Relaxed structures from a DFT study of an ordered alloy with Ag on 1 of 16 W sites in W (Im-3m); neutral W15Ag cell of symmetry Pm-3m, in tension along [100]

They can include metastable forms, forms that only their symmetry keeps from distorting, and reference structures, such as a clean host or a free molecule. Many lattices were held, and may come from another functional.

The crystal with its guest (W15Ag), relaxed in r2SCAN with the lattice free:
{"group": "Pm-3m", "cell": {"a": 6.344}, "sites": [["Ag", "1a", 0, 0, 0], ["W", "1b", 0.5, 0.5, 0.5], ["W", "3c", 0, 0.5, 0.5], ["W", "3d", 0, 0, 0.5], ["W", "8g", 0.2527, 0.2527, 0.2527]]}

The crystal with its guest (W15Ag), relaxed in r2SCAN with its tensile strain held at 1% and its other strains free:
{"group": "P4/mmm", "cell": {"a": 6.325, "c": 6.407}, "sites": [["Ag", "1a", 0, 0, 0], ["W", "1b", 0, 0, 0.5], ["W", "1c", 0.5, 0.5, 0], ["W", "1d", 0.5, 0.5, 0.5], ["W", "2e", 0, 0.5, 0.5], ["W", "2f", 0, 0.5, 0], ["W", "8r", 0.2525, 0.2525, 0.253]]}

The crystal with its guest (W15Ag), relaxed in r2SCAN with its tensile strain held at 2.5% and its other strains free:
{"group": "P4/mmm", "cell": {"a": 6.297, "c": 6.503}, "sites": [["Ag", "1a", 0, 0, 0], ["W", "1b", 0, 0, 0.5], ["W", "1c", 0.5, 0.5, 0], ["W", "1d", 0.5, 0.5, 0.5], ["W", "2e", 0, 0.5, 0.5], ["W", "2f", 0, 0.5, 0], ["W", "8r", 0.2523, 0.2523, 0.2535]]}

The crystal with its guest (W15Ag), relaxed in r2SCAN with its tensile strain held at 5% and its other strains free:
{"group": "P4/mmm", "cell": {"a": 6.25, "c": 6.661}, "sites": [["Ag", "1a", 0, 0, 0], ["W", "1b", 0, 0, 0.5], ["W", "1c", 0.5, 0.5, 0], ["W", "1d", 0.5, 0.5, 0.5], ["W", "2e", 0, 0.5, 0.5], ["W", "2f", 0, 0.5, 0], ["W", "8r", 0.2519, 0.2519, 0.2545]]}

The crystal with its guest (W15Ag), relaxed in r2SCAN with its tensile strain held at 7.5% and its other strains free:
{"group": "P4/mmm", "cell": {"a": 6.202, "c": 6.82}, "sites": [["Ag", "1a", 0, 0, 0], ["W", "1b", 0, 0, 0.5], ["W", "1c", 0.5, 0.5, 0], ["W", "1d", 0.5, 0.5, 0.5], ["W", "2e", 0, 0.5, 0.5], ["W", "2f", 0, 0.5, 0], ["W", "8r", 0.2515, 0.2515, 0.2556]]}

The crystal with its guest (W15Ag), relaxed in r2SCAN with its tensile strain held at 10% and its other strains free:
{"group": "P4/mmm", "cell": {"a": 6.148, "c": 6.978}, "sites": [["Ag", "1a", 0, 0, 0], ["W", "1b", 0, 0, 0.5], ["W", "1c", 0.5, 0.5, 0], ["W", "1d", 0.5, 0.5, 0.5], ["W", "2e", 0, 0.5, 0.5], ["W", "2f", 0, 0.5, 0], ["W", "8r", 0.2508, 0.2508, 0.2567]]}

The crystal with its guest (W15Ag), relaxed in r2SCAN with its tensile strain held at 12.5% and its other strains free:
{"group": "P4/mmm", "cell": {"a": 6.09, "c": 7.137}, "sites": [["Ag", "1a", 0, 0, 0], ["W", "1b", 0, 0, 0.5], ["W", "1c", 0.5, 0.5, 0], ["W", "1d", 0.5, 0.5, 0.5], ["W", "2e", 0, 0.5, 0.5], ["W", "2f", 0, 0.5, 0], ["W", "8r", 0.25, 0.25, 0.258]]}

The crystal with its guest (W15Ag), relaxed in r2SCAN with its tensile strain held at 15% and its other strains free:
{"group": "P4/mmm", "cell": {"a": 6.033, "c": 7.295}, "sites": [["Ag", "1a", 0, 0, 0], ["W", "1b", 0, 0, 0.5], ["W", "1c", 0.5, 0.5, 0], ["W", "1d", 0.5, 0.5, 0.5], ["W", "2e", 0, 0.5, 0.5], ["W", "2f", 0, 0.5, 0], ["W", "8r", 0.2496, 0.2496, 0.2587]]}

The crystal with its guest (W15Ag), relaxed in r2SCAN with its tensile strain held at 17.5% and its other strains free:
{"group": "P4/mmm", "cell": {"a": 5.974, "c": 7.454}, "sites": [["Ag", "1a", 0, 0, 0], ["W", "1b", 0, 0, 0.5], ["W", "1c", 0.5, 0.5, 0], ["W", "1d", 0.5, 0.5, 0.5], ["W", "2e", 0, 0.5, 0.5], ["W", "2f", 0, 0.5, 0], ["W", "8r", 0.2495, 0.2495, 0.2587]]}

The crystal with its guest (W15Ag), relaxed in r2SCAN with its tensile strain held at 20% and its other strains free:
{"group": "P4/mmm", "cell": {"a": 5.891, "c": 7.613}, "sites": [["Ag", "1a", 0, 0, 0], ["W", "1b", 0, 0, 0.5], ["W", "1c", 0.5, 0.5, 0], ["W", "1d", 0.5, 0.5, 0.5], ["W", "2e", 0, 0.5, 0.5], ["W", "2f", 0, 0.5, 0], ["W", "8r", 0.2494, 0.2494, 0.2532]]}

The crystal with its guest (W15Ag), relaxed in r2SCAN with its tensile strain held at 18.75% and its other strains free:
{"group": "P4/mmm", "cell": {"a": 5.934, "c": 7.533}, "sites": [["Ag", "1a", 0, 0, 0], ["W", "1b", 0, 0, 0.5], ["W", "1c", 0.5, 0.5, 0], ["W", "1d", 0.5, 0.5, 0.5], ["W", "2e", 0, 0.5, 0.5], ["W", "2f", 0, 0.5, 0], ["W", "8r", 0.2494, 0.2494, 0.2562]]}

The crystal with its guest (W15Ag), relaxed in r2SCAN with its tensile strain held at 18.12% and its other strains free:
{"group": "P4/mmm", "cell": {"a": 5.954, "c": 7.493}, "sites": [["Ag", "1a", 0, 0, 0], ["W", "1b", 0, 0, 0.5], ["W", "1c", 0.5, 0.5, 0], ["W", "1d", 0.5, 0.5, 0.5], ["W", "2e", 0, 0.5, 0.5], ["W", "2f", 0, 0.5, 0], ["W", "8r", 0.2494, 0.2494, 0.2573]]}

The crystal with its guest (W15Ag), relaxed in r2SCAN with its tensile strain held at 16.28% and its other strains free:
{"group": "P4/mmm", "cell": {"a": 6.002, "c": 7.377}, "sites": [["Ag", "1a", 0, 0, 0], ["W", "1b", 0, 0, 0.5], ["W", "1c", 0.5, 0.5, 0], ["W", "1d", 0.5, 0.5, 0.5], ["W", "2e", 0, 0.5, 0.5], ["W", "2f", 0, 0.5, 0], ["W", "8r", 0.2495, 0.2495, 0.2585]]}

The crystal with its guest (W15Ag), relaxed in PBEsol with the lattice free:
{"group": "Pm-3m", "cell": {"a": 6.317}, "sites": [["Ag", "1a", 0, 0, 0], ["W", "1b", 0.5, 0.5, 0.5], ["W", "3c", 0, 0.5, 0.5], ["W", "3d", 0, 0, 0.5], ["W", "8g", 0.2528, 0.2528, 0.2528]]}

The crystal with its guest (W15Ag), relaxed in PBEsol with its tensile strain held at 1% and its other strains free:
{"group": "P4/mmm", "cell": {"a": 6.297, "c": 6.38}, "sites": [["Ag", "1a", 0, 0, 0], ["W", "1b", 0, 0, 0.5], ["W", "1c", 0.5, 0.5, 0], ["W", "1d", 0.5, 0.5, 0.5], ["W", "2e", 0, 0.5, 0.5], ["W", "2f", 0, 0.5, 0], ["W", "8r", 0.2527, 0.2527, 0.2531]]}

The crystal with its guest (W15Ag), relaxed in PBEsol with its tensile strain held at 2.5% and its other strains free:
{"group": "P4/mmm", "cell": {"a": 6.268, "c": 6.474}, "sites": [["Ag", "1a", 0, 0, 0], ["W", "1b", 0, 0, 0.5], ["W", "1c", 0.5, 0.5, 0], ["W", "1d", 0.5, 0.5, 0.5], ["W", "2e", 0, 0.5, 0.5], ["W", "2f", 0, 0.5, 0], ["W", "8r", 0.2525, 0.2525, 0.2536]]}

The crystal with its guest (W15Ag), relaxed in PBEsol with its tensile strain held at 5% and its other strains free:
{"group": "P4/mmm", "cell": {"a": 6.22, "c": 6.632}, "sites": [["Ag", "1a", 0, 0, 0], ["W", "1b", 0, 0, 0.5], ["W", "1c", 0.5, 0.5, 0], ["W", "1d", 0.5, 0.5, 0.5], ["W", "2e", 0, 0.5, 0.5], ["W", "2f", 0, 0.5, 0], ["W", "8r", 0.2521, 0.2521, 0.2546]]}

The crystal with its guest (W15Ag), relaxed in PBEsol with its tensile strain held at 7.5% and its other strains free:
{"group": "P4/mmm", "cell": {"a": 6.17, "c": 6.79}, "sites": [["Ag", "1a", 0, 0, 0], ["W", "1b", 0, 0, 0.5], ["W", "1c", 0.5, 0.5, 0], ["W", "1d", 0.5, 0.5, 0.5], ["W", "2e", 0, 0.5, 0.5], ["W", "2f", 0, 0.5, 0], ["W", "8r", 0.2515, 0.2515, 0.2555]]}

The crystal with its guest (W15Ag), relaxed in PBEsol with its tensile strain held at 10% and its other strains free:
{"group": "P4/mmm", "cell": {"a": 6.115, "c": 6.948}, "sites": [["Ag", "1a", 0, 0, 0], ["W", "1b", 0, 0, 0.5], ["W", "1c", 0.5, 0.5, 0], ["W", "1d", 0.5, 0.5, 0.5], ["W", "2e", 0, 0.5, 0.5], ["W", "2f", 0, 0.5, 0], ["W", "8r", 0.2508, 0.2508, 0.2566]]}

The crystal with its guest (W15Ag), relaxed in PBEsol with its tensile strain held at 15% and its other strains free:
{"group": "P4/mmm", "cell": {"a": 5.993, "c": 7.264}, "sites": [["Ag", "1a", 0, 0, 0], ["W", "1b", 0, 0, 0.5], ["W", "1c", 0.5, 0.5, 0], ["W", "1d", 0.5, 0.5, 0.5], ["W", "2e", 0, 0.5, 0.5], ["W", "2f", 0, 0.5, 0], ["W", "8r", 0.2497, 0.2497, 0.2576]]}

The crystal with its guest (W15Ag), relaxed in PBEsol with its tensile strain held at 17.5% and its other strains free:
{"group": "P4/mmm", "cell": {"a": 5.927, "c": 7.422}, "sites": [["Ag", "1a", 0, 0, 0], ["W", "1b", 0, 0, 0.5], ["W", "1c", 0.5, 0.5, 0], ["W", "1d", 0.5, 0.5, 0.5], ["W", "2e", 0, 0.5, 0.5], ["W", "2f", 0, 0.5, 0], ["W", "8r", 0.2498, 0.2498, 0.2558]]}

The crystal with its guest (W15Ag), relaxed in PBEsol with its tensile strain held at 12.5% and its other strains free:
{"group": "P4/mmm", "cell": {"a": 6.054, "c": 7.106}, "sites": [["Ag", "1a", 0, 0, 0], ["W", "1b", 0, 0, 0.5], ["W", "1c", 0.5, 0.5, 0], ["W", "1d", 0.5, 0.5, 0.5], ["W", "2e", 0, 0.5, 0.5], ["W", "2f", 0, 0.5, 0], ["W", "8r", 0.2502, 0.2502, 0.2574]]}

The crystal (W), relaxed in PBEsol with its tensile strain held at 13.75% and its other strains free:
{"group": "I4/mmm", "cell": {"a": 3.024, "c": 3.587}, "sites": [["W", "2a", 0, 0, 0]]}

The crystal with its guest (W15Ag), relaxed in RPBE with the lattice free:
{"group": "Pm-3m", "cell": {"a": 6.404}, "sites": [["Ag", "1a", 0, 0, 0], ["W", "1b", 0.5, 0.5, 0.5], ["W", "3c", 0, 0.5, 0.5], ["W", "3d", 0, 0, 0.5], ["W", "8g", 0.2529, 0.2529, 0.2529]]}

The crystal with its guest (W15Ag), relaxed in RPBE with its tensile strain held at 1% and its other strains free:
{"group": "P4/mmm", "cell": {"a": 6.385, "c": 6.468}, "sites": [["Ag", "1a", 0, 0, 0], ["W", "1b", 0, 0, 0.5], ["W", "1c", 0.5, 0.5, 0], ["W", "1d", 0.5, 0.5, 0.5], ["W", "2e", 0, 0.5, 0.5], ["W", "2f", 0, 0.5, 0], ["W", "8r", 0.2528, 0.2528, 0.2532]]}

The crystal with its guest (W15Ag), relaxed in RPBE with its tensile strain held at 2.5% and its other strains free:
{"group": "P4/mmm", "cell": {"a": 6.355, "c": 6.564}, "sites": [["Ag", "1a", 0, 0, 0], ["W", "1b", 0, 0, 0.5], ["W", "1c", 0.5, 0.5, 0], ["W", "1d", 0.5, 0.5, 0.5], ["W", "2e", 0, 0.5, 0.5], ["W", "2f", 0, 0.5, 0], ["W", "8r", 0.2526, 0.2526, 0.2538]]}

The crystal with its guest (W15Ag), relaxed in RPBE with its tensile strain held at 5% and its other strains free:
{"group": "P4/mmm", "cell": {"a": 6.307, "c": 6.724}, "sites": [["Ag", "1a", 0, 0, 0], ["W", "1b", 0, 0, 0.5], ["W", "1c", 0.5, 0.5, 0], ["W", "1d", 0.5, 0.5, 0.5], ["W", "2e", 0, 0.5, 0.5], ["W", "2f", 0, 0.5, 0], ["W", "8r", 0.2522, 0.2522, 0.2548]]}

The crystal with its guest (W15Ag), relaxed in RPBE with its tensile strain held at 7.5% and its other strains free:
{"group": "P4/mmm", "cell": {"a": 6.258, "c": 6.885}, "sites": [["Ag", "1a", 0, 0, 0], ["W", "1b", 0, 0, 0.5], ["W", "1c", 0.5, 0.5, 0], ["W", "1d", 0.5, 0.5, 0.5], ["W", "2e", 0, 0.5, 0.5], ["W", "2f", 0, 0.5, 0], ["W", "8r", 0.2517, 0.2517, 0.2559]]}

The crystal with its guest (W15Ag), relaxed in RPBE with its tensile strain held at 10% and its other strains free:
{"group": "P4/mmm", "cell": {"a": 6.202, "c": 7.045}, "sites": [["Ag", "1a", 0, 0, 0], ["W", "1b", 0, 0, 0.5], ["W", "1c", 0.5, 0.5, 0], ["W", "1d", 0.5, 0.5, 0.5], ["W", "2e", 0, 0.5, 0.5], ["W", "2f", 0, 0.5, 0], ["W", "8r", 0.251, 0.251, 0.2571]]}

The crystal with its guest (W15Ag), relaxed in RPBE with its tensile strain held at 12.5% and its other strains free:
{"group": "P4/mmm", "cell": {"a": 6.143, "c": 7.205}, "sites": [["Ag", "1a", 0, 0, 0], ["W", "1b", 0, 0, 0.5], ["W", "1c", 0.5, 0.5, 0], ["W", "1d", 0.5, 0.5, 0.5], ["W", "2e", 0, 0.5, 0.5], ["W", "2f", 0, 0.5, 0], ["W", "8r", 0.2503, 0.2503, 0.2583]]}

The crystal with its guest (W15Ag), relaxed in RPBE with its tensile strain held at 17.5% and its other strains free:
{"group": "P4/mmm", "cell": {"a": 6.02, "c": 7.525}, "sites": [["Ag", "1a", 0, 0, 0], ["W", "1b", 0, 0, 0.5], ["W", "1c", 0.5, 0.5, 0], ["W", "1d", 0.5, 0.5, 0.5], ["W", "2e", 0, 0.5, 0.5], ["W", "2f", 0, 0.5, 0], ["W", "8r", 0.2498, 0.2498, 0.258]]}

The crystal with its guest (W15Ag), relaxed in RPBE with its tensile strain held at 15% and its other strains free:
{"group": "P4/mmm", "cell": {"a": 6.083, "c": 7.365}, "sites": [["Ag", "1a", 0, 0, 0], ["W", "1b", 0, 0, 0.5], ["W", "1c", 0.5, 0.5, 0], ["W", "1d", 0.5, 0.5, 0.5], ["W", "2e", 0, 0.5, 0.5], ["W", "2f", 0, 0.5, 0], ["W", "8r", 0.2499, 0.2499, 0.2588]]}
